Task: estimate the DFT-PBEsol result for the band of the rock of BH2 bonded to two Ge (mixed with the twist of BH2 bonded to two Ge; one mode per cell) at the reacting site after the step B2H6(g) → BH3* + BH3(g) (at the two atoms of one dimer (bare Ge and bare Ge)) on otherwise H-covered Si(001)-2×1, with its top layer of Ge (2.4 nm² cell) (remark: the product may have lower forms).
Answer: harmonic frequency 578 cm^-1